Simulation summary

formula & space group & system & method & remark & ¹⁴N nuclear quadrupole coupling constant [MHz] & spin density integrated over the atom's Voronoi cell [electrons] \\
\hline
β-Si3N4 & P6_3/m & complex formed by a germanium-for-silicon substitution and an oxygen interstitial defect (Ge_Si–O_i), charge -1, spin 1/2, about C1 symmetry, nucleus: N with 3 Si at 1.73 to 1.75 Å, 4.88 Å from the atom with the most spin & r2SCAN on HSE06 geometries & this charge is never the stable one & -2.42 & 0.009 \\